Simulation summary

Formula & Space group & Functional & Remark & Result \\
\hline
AgCu2PS4 & I-42m & r2SCAN & signs depend on the cell's orientation & piezoelectric stress coefficient (e14) -0.36 C/m²; piezoelectric stress coefficient (e36) -0.14 C/m² \\
Sr3CrSbO7 & I4mm & r²SCAN+U and HSE06 & signs depend on the cell's orientation & piezoelectric stress coefficient (e15) -0.37 C/m²; piezoelectric stress coefficient (e31) -0.17 C/m²; piezoelectric stress coefficient (e33) -0.75 C/m² \\
LiGe2N3 & Cmc2_1, No. 36 & r2SCAN & signs depend on the cell's orientation & piezoelectric stress coefficient (e15) 0.30 C/m²; piezoelectric stress coefficient (e24) 0.12 C/m²; piezoelectric stress coefficient (e31) 0.28 C/m²; piezoelectric stress coefficient (e32) 0.20 C/m²; piezoelectric stress coefficient (e33) -0.68 C/m² \\
Cu2InAlSe4 & I-4 & r2SCAN & signs depend on the cell's orientation & piezoelectric stress coefficient (e14) -0.10 C/m²; piezoelectric stress coefficient (e15) 0.02 C/m²; piezoelectric stress coefficient (e31) 0.00 C/m²; piezoelectric stress coefficient (e36) -0.13 C/m² \\
orthorhombic bismuth metasilicate & Cmc2_1, No. 36 & r2SCAN & signs depend on the cell's orientation & piezoelectric stress coefficient (e15) -0.25 C/m²; piezoelectric stress coefficient (e24) 2.12 C/m²; piezoelectric stress coefficient (e31) 2.41 C/m²; piezoelectric stress coefficient (e32) 2.92 C/m²; piezoelectric stress coefficient (e33) 3.76 C/m² \\
Ca4Mn3O3(BO3)3(CO3) & P63 & r²SCAN+U and HSE06 & signs depend on the cell's orientation & piezoelectric stress coefficient (e14) -0.03 C/m²; piezoelectric stress coefficient (e15) -0.07 C/m²; piezoelectric stress coefficient (e31) -0.25 C/m²; piezoelectric stress coefficient (e33) -0.32 C/m² \\
ZnInGaTeS3 & P1, No. 1 & r²SCAN+rVV10 and r²SCAN & signs depend on the cell's orientation & piezoelectric stress coefficient (e21) 0.07 C/m²; piezoelectric stress coefficient (e22) 0.06 C/m²; piezoelectric stress coefficient (e23) 0.06 C/m²; piezoelectric stress coefficient (e24) -0.10 C/m²; piezoelectric stress coefficient (e25) -0.17 C/m²; piezoelectric stress coefficient (e26) 0.03 C/m² \\
ScInCrF6 & C2 & r²SCAN+U and HSE06 & signs depend on the cell's orientation & piezoelectric stress coefficient (e34) 0.14 C/m²; piezoelectric stress coefficient (e36) 0.15 C/m² \\